Simulation summary

B5N3P2 (Imm2)
functional: HSE06
remark: doubtful: it includes the strain energy of another functional's geometry
energy of formation: -0.6 eV/atom